Simulation summary

Calculations on gaseous W(OH)3⁺ (singlet, cation of: trihydroxotungsten) with ωB97X-D3(BJ) yield a W–O distance (center to ligand) of 1.779 Å and an angle between two W–O bonds of 120 deg.